Calculated properties

mBEEF predicts that SnGaMn in I4mm (ε_biax = +1% in the (001) plane) has an average DOS within approximately ±0.4 eV of the Fermi level of 0.552 states/eV per atom and a largest on-site spin moment of 3.873 Bohr magnetons.

rMS-RPBEl gives Mo2V2SSe7 in P3m1 an average DOS within approximately ±0.4 eV of the Fermi level of 0.146 states/eV per atom, a spin polarisation near the Fermi level of -30.08 % and a largest on-site spin moment of 1.077 Bohr magnetons.